DFT results

rVV10 gives a nanosheet of NbSn3S8 (C2/m) (1L nanosheet) a density of states N(E) averaged over approximately EF ± 0.2 eV of 0.193 states/eV per atom.